DFT results

crystal  symmetry  functional  atomic volume [Å3/atom]
CeMo2Si2C  P4/mmm, no. 123  r2SCAN  15.9